First-principles data

compound  space group  case  functional  remark  magnetic moment [μB per atom]
TiMn2O6  P-31m  (10-10) surface, 16.5 Å film  PBEsol+U  not the ground state  0.67